First-principles data

Compound	Case	Theory	Remark	lg(r_net / s⁻¹) per site, competing pathways excluded, T = 250 °C	lg(r_net / s⁻¹) per site, competing pathways excluded, T = 400 °C	lg(r_net / s⁻¹) per site, competing pathways excluded, T = 550 °C
hydroxylated monoclinic ZrO2(-111), with 4.5 bridging OH per nm²	reaction MoCl5 → MoCl4* + Cl* at a full inhibitor layer of bis(dimethylamino)dimethylsilane (bound by SiMe2(NMe2)2 + H* → SiC4H12N* + C2H7N; 2.3 per nm²), less one molecule per cell,, 1.33 nm² cell, gas at 10 Pa	transition-state theory on rev-vdW-DF2//r2SCAN+rVV10	not checked against measurements; from a constrained structure, not a true saddle; in the adsorbed product the ligand only bridges to the surface; other bonds change too; the product can fall back, so it assumes a further step that takes 1 s; with estimated vibrations	-1.1	-0.9	-0.7